First-principles data

CdGe2HfO5 [P3m1, #156] by rev-vdW-DF2 -> formation energy from the elements -1.70 eV/atom
ordered RuGe0.25Si0.75 [R3, #146], uniaxial strain ε = -1.5% along [0001] by DFT (PBE) -> a 6.749 angstrom, c-axis length 8.223 angstrom, density ρ 8.618 g/cm3, mean nearest-neighbour distance 2.410 angstrom, min. Si–1NN distance 2.406 angstrom, longest Si bond length in the first coordination shell 2.983 angstrom